Simulation summary

(1,3-cyclohexadiene)(methylcyclopentadienyl)iridium adsorbed on Ir(111), with a quarter layer of O in fcc hollows (2×2), not dissociated, surface concentration 0.98E14 cm-2 by r2SCAN+rVV10 (remark: not checked against measurements; partly dissociated, with a bond stretched by over 18%; a bond of the surface opens) -> adsorption energy (negative if bound) -2.20 eV
CF₄(ads) on bare monoclinic-phase HfO₂(001), not dissociated, surface concentration 0.95E14 cm-2 by ωB97M-V//r2SCAN+rVV10 (remark: not checked against measurements; the surface is metastable, as it has a lower form) -> adsorption energy (negative if bound) -0.38 eV
atomic I adsorbed on Rh(111) precovered with 2.5 Me-amd per nm², 1.57 nm² cell, Me-amd: N,N'-dimethylacetamidinate by r2SCAN+rVV10//rev-vdW-DF2 (remark: the same calculation in rev-vdW-DF2 missed its lab check on clean surfaces; the slab's lower magnetic state isn't used) -> adsorption energy (negative if bound) -3.66 eV
EtSH adsorbed on α-cristobalite SiO2(101) with 4.9 OCH3 per nm², coverage 0.61 per nm², intact by r2SCAN+rVV10 (remark: not checked against measurements; distant slab atoms move, so it may depend on the cell's size; at best metastable, as a reacted form is lower in r2SCAN+rVV10) -> adsorption energy (negative if bound) -0.44 eV
Ni(iPr-amd)2 adsorbed on Al/Ni-terminated NiAl(110) precovered with 3.0 C2H5 per nm², 1.64 nm² cell, iPr-amd: N,N'-diisopropylacetamidinate by optB88-vdW//rev-vdW-DF2 (remark: the same calculation in rev-vdW-DF2 missed its lab check on clean surfaces) -> adsorption energy (negative if bound) -1.87 eV, change in adsorption energy from the clean surface (positive if weaker) 0.49 eV
CO-precovered Mo(110) (9.1 CO per nm²) with adsorbed Mo(CH₂CHCH₂)₄, slab cell with a surface area of 1.75 nm² by rev-vdW-DF2 (remark: this method missed its lab check on clean surfaces; includes a transfer of charge that depends on the cell, and is probably overstated) -> adsorption energy (negative if bound) -0.86 eV
Ru(hfac)2(CO)2 adsorbed on Ru(0001) precovered with 3.8 NH per nm², 1.59 nm² cell, hfac: hexafluoroacetylacetonate by rev-vdW-DF2 (remark: this method missed its lab check on clean surfaces) -> adsorption energy (negative if bound) -2.84 eV, change in adsorption energy from the clean surface (positive if weaker) 0.51 eV